Calculated properties

compound, system, functional, remark, ⁶⁷Zn quadrupole coupling constant (C_Q) [MHz]
amorphous Ga-Zn-O with Ga:Zn = 1:5, "Zn atom (bonded to 4 O at 1.91 to 2.09 Å), quenched sample no. 5, free of defects", HSE06 on r²SCAN geometries, such values missed their lab check; a learned potential made the glass, -25.5
amorphous In-Zn-O with In:Zn = 1:5, "Zn atom (bonded to 4 O; 3.94 Å from the defect) at interstitial H (charge +1; as a hydroxyl; nearest metals In at 2.5 Å, Zn at 2.5 Å, Zn at 2.6 Å, Zn at 2.8 Å and Zn at 2.8 Å)", LAK on r²SCAN geometries, such values missed their lab check; a learned potential made the glass; includes a lasting rearrangement of the glass, 34.4